| crystal | space group | theory | remark | formation energy per atom [eV per atom] |
|---|---|---|---|---|
| YNi2In | R-3m | OFR2 | doubtful: it includes the strain energy of another functional's geometry | -0.38 |